First-principles data

optPBE-vdW run on Sr6AlSb2 (strontium aluminum antimonide) in P-62m, no. 189 finished: mean density of states in a window of roughly ±0.2 eV centred on EF = 0.840 states/eV per atom
DFT (r2SCAN) run on AuAg4 intermetallic, (001) slab, ~10 Å slab cut parallel to {100} of the cubic parent structure, with Pd occupying the outermost Ag sites finished: mean density of states in a window of roughly ±0.2 eV centred on EF = 0.458 states/eV per atom
HISS+SOC run on K2NbCl6 in P-3m1 finished: mean density of states in a window of roughly ±0.2 eV centred on EF = 0.543 states/eV per atom
DFT-PBEsol run on Y3Ru2Ge4 (yttrium ruthenium germanide) in C2/m, no. 12 finished: mean density of states in a window of roughly ±0.2 eV centred on EF = 0.479 states/eV per atom, Hill shear modulus = 57.78 GPa, Young's modulus (Voigt–Reuss–Hill average) = 147.9 GPa, polycrystalline Poisson's ratio ν (Hill average) = 0.280, longitudinal sound speed in the polycrystalline material = 5.094 km/s, S-wave velocity of the polycrystalline material = 2.817 km/s